Simulation summary

1. Rb3TcO4 (I-42m): SG4 bulk modulus 27 GPa
2. β-zirconium monosilicide: HISS density of states within about 0.4 eV of the Fermi level 0.253 states/eV per atom
3. Ta5Mo2(101) (I4/mmm), d_slab = 9.6 Å: HSE06 (remark: doubtful: it includes the strain energy of another functional's geometry) surface energy 3.00 J/m²
4. In3NAsSb (Cm), neutral missing In atom (VIn) (site 1 of 3), 36-atom supercell: HSE06 density of states within about 0.4 eV of the Fermi level 0.126 states/eV per atom